crystal  symmetry  method  result
Rb2Nd2US6  No. 12  r2SCAN+rVV10 shifted to the HSE06 gap  refractive index in the long-wavelength limit 2.05; electronic dielectric constant 4.19; n at 589 nm 2.12; long-wavelength birefringence 0.154; refractive-index anisotropy at 589 nm 0.186; optical absorption edge at 1 μm⁻¹ (direct transitions only) 3.37 eV
RbLaTiSe4  No. 11  r2SCAN+rVV10 shifted to the HSE06 gap  refractive index in the long-wavelength limit 2.42; electronic dielectric constant 5.83; n at 589 nm 2.65; long-wavelength birefringence 0.147; refractive-index anisotropy at 589 nm 0.210; optical absorption edge at 1 μm⁻¹ (direct transitions only) 2.73 eV
Li6MgBr2Cl6  No. 225  r2SCAN shifted to the HSE06 gap  refractive index in the long-wavelength limit 1.72; electronic dielectric constant 2.97; n at 589 nm 1.75; Abbe's number 48; optical absorption edge at 1 μm⁻¹ (direct transitions only) 7.10 eV; theoretical optical absorption onset relative to E_g 0.02 eV
Ba2FeAs2O6  No. 12  r2SCAN+U shifted to the HSE06 gap  refractive index in the long-wavelength limit 1.90; electronic dielectric constant 3.60; n at 589 nm 1.95; long-wavelength birefringence 0.062; refractive-index anisotropy at 589 nm 0.074; Abbe's number 21
Sr2ZnAsP  No. 36  r2SCAN+rVV10 shifted to the HSE06 gap  refractive index in the long-wavelength limit 2.91; electronic dielectric constant 8.49; n at 589 nm 3.39; long-wavelength birefringence 0.010; refractive-index anisotropy at 589 nm 0.085; optical absorption edge at 1 μm⁻¹ (direct transitions only) 1.67 eV
KNa2PtO2  No. 58  r2SCAN shifted to the HSE06 gap  refractive index in the long-wavelength limit 1.96; electronic dielectric constant 3.84; n at 589 nm 2.08; long-wavelength birefringence 0.067; refractive-index anisotropy at 589 nm 0.339; optical absorption edge at 1 μm⁻¹ (direct transitions only) 1.75 eV
Ga2CrNpO8  No. 65  r2SCAN shifted to the HSE06 gap  refractive index in the long-wavelength limit 2.33; electronic dielectric constant 5.43; n at 589 nm 2.46; long-wavelength birefringence 0.373; refractive-index anisotropy at 589 nm 0.488; optical absorption edge at 1 μm⁻¹ (direct transitions only) 2.86 eV
Na5CrCl8  No. 65  r2SCAN+U+rVV10 shifted to the HSE06 gap  refractive index in the long-wavelength limit 1.65; electronic dielectric constant 2.71; n at 589 nm 1.67; long-wavelength birefringence 0.011; refractive-index anisotropy at 589 nm 0.013; Abbe's number 32
SrCo3(CO3)4  R3  r2SCAN+U shifted to the HSE06 gap  refractive index in the long-wavelength limit 1.74; electronic dielectric constant 3.04; n at 589 nm 1.76; long-wavelength birefringence 0.189; refractive-index anisotropy at 589 nm 0.201; Abbe's number 48
La2TmInO6  No. 14  r2SCAN shifted to the HSE06 gap  refractive index in the long-wavelength limit 2.01; electronic dielectric constant 4.03; n at 589 nm 2.04; long-wavelength birefringence 0.040; refractive-index anisotropy at 589 nm 0.043; Abbe's number 40
Ru4O3F9  No. 1  r2SCAN shifted to the HSE06 gap  refractive index in the long-wavelength limit 3.03; electronic dielectric constant 9.17; n at 589 nm 3.30; long-wavelength birefringence 1.211; refractive-index anisotropy at 589 nm 0.732; optical absorption edge at 1 μm⁻¹ (direct transitions only) 1.36 eV
ZnAlON  No. 26  r2SCAN shifted to the HSE06 gap  refractive index in the long-wavelength limit 1.97; electronic dielectric constant 3.87; n at 589 nm 2.01; long-wavelength birefringence 0.056; refractive-index anisotropy at 589 nm 0.065; Abbe's number 30
Zn(BH4)2  No. 98  r2SCAN shifted to the HSE06 gap  refractive index in the long-wavelength limit 1.46; electronic dielectric constant 2.14; n at 589 nm 1.48; long-wavelength birefringence 0.026; refractive-index anisotropy at 589 nm 0.029; Abbe's number 44
Sr4CaS5  No. 139  r2SCAN+rVV10 shifted to the HSE06 gap  refractive index in the long-wavelength limit 2.09; electronic dielectric constant 4.36; n at 589 nm 2.17; long-wavelength birefringence 0.002; refractive-index anisotropy at 589 nm 0.002; Abbe's number 19
Sm3Re2O9  No. 2  r2SCAN shifted to the HSE06 gap  refractive index in the long-wavelength limit 2.52; electronic dielectric constant 6.36; n at 589 nm 2.57; long-wavelength birefringence 0.252; refractive-index anisotropy at 589 nm 0.624; optical absorption edge at 1 μm⁻¹ (direct transitions only) 1.27 eV
AgHg3SbO6  R-3c  r2SCAN shifted to the HSE06 gap  refractive index in the long-wavelength limit 2.14; electronic dielectric constant 4.60; n at 589 nm 2.23; long-wavelength birefringence 0.129; refractive-index anisotropy at 589 nm 0.139; optical absorption edge at 1 μm⁻¹ (direct transitions only) 3.16 eV
ZrGeF6  Cmme  r2SCAN+rVV10 shifted to the HSE06 gap  refractive index in the long-wavelength limit 1.68; electronic dielectric constant 2.81; n at 589 nm 1.70; long-wavelength birefringence 0.048; refractive-index anisotropy at 589 nm 0.050; Abbe's number 45
K2CePd3S6  No. 69  r2SCAN+rVV10 shifted to the HSE06 gap  refractive index in the long-wavelength limit 2.70; electronic dielectric constant 7.30; n at 589 nm 3.58; long-wavelength birefringence 0.255; refractive-index anisotropy at 589 nm 0.859; optical absorption edge at 1 μm⁻¹ (direct transitions only) 1.84 eV
RbMnBr2F  P4/mmm  r2SCAN+U+rVV10 shifted to the HSE06 gap  refractive index in the long-wavelength limit 1.78; electronic dielectric constant 3.16; n at 589 nm 1.81; long-wavelength birefringence 0.122; refractive-index anisotropy at 589 nm 0.137; Abbe's number 34
C16H17NO4S2  P-1  r2SCAN+rVV10 shifted to the HSE06 gap  refractive index in the long-wavelength limit 1.86; electronic dielectric constant 3.47; n at 589 nm 1.94; long-wavelength birefringence 0.369; refractive-index anisotropy at 589 nm 0.466; Abbe's number 12
CuFeV4O12  C2  r2SCAN+U shifted to the HSE06 gap  refractive index in the long-wavelength limit 2.58; electronic dielectric constant 6.66; n at 589 nm 2.51; long-wavelength birefringence 0.335; refractive-index anisotropy at 589 nm 1.029; optical absorption edge at 1 μm⁻¹ (direct transitions only) 1.14 eV
C5H15NO7P2  No. 2  r2SCAN+rVV10 shifted to the HSE06 gap  refractive index in the long-wavelength limit 1.58; electronic dielectric constant 2.49; n at 589 nm 1.59; long-wavelength birefringence 0.039; refractive-index anisotropy at 589 nm 0.040; Abbe's number 76
SrZnAsBr  R-3m  r2SCAN+rVV10 shifted to the HSE06 gap  refractive index in the long-wavelength limit 2.55; electronic dielectric constant 6.49; n at 589 nm 3.01; long-wavelength birefringence 0.183; refractive-index anisotropy at 589 nm 0.593; optical absorption edge at 1 μm⁻¹ (direct transitions only) 2.12 eV
Y7FeI12  No. 148  r2SCAN+rVV10 shifted to the HSE06 gap  refractive index in the long-wavelength limit 2.72; electronic dielectric constant 7.42; n at 589 nm 2.59; long-wavelength birefringence 0.260; refractive-index anisotropy at 589 nm 0.210; optical absorption edge at 1 μm⁻¹ (direct transitions only) 0.62 eV